Simulation summary

gaseous BHEt⁻, singlet, anion of: ethylhydridoboron | B2GP-PLYP-D3(BJ)//ωB97X-D3(BJ) (remark: a ground state's spin is unsure) | electronic energy difference (triplet minus singlet) 0.21 eV
gaseous CoMe(CO)3, name: tricarbonyl(methyl)cobalt | B2GP-PLYP-D3(BJ)//ωB97X-D3(BJ) (remark: a ground state's spin is unsure) | electronic energy difference (triplet minus singlet) 1.19 eV
gaseous Rh(NH2)(OAc)2, name: bis(acetato)(amido)rhodium | PBE0-D3(BJ)//ωB97X-D3(BJ) | electronic energy difference (triplet minus singlet) 0.25 eV
gaseous HfI⁺, singlet, cation of: hafnium monoiodide | ωB97M-V//ωB97X-D3(BJ) (remark: spin-contaminated) | electronic energy difference (triplet minus singlet) 0.31 eV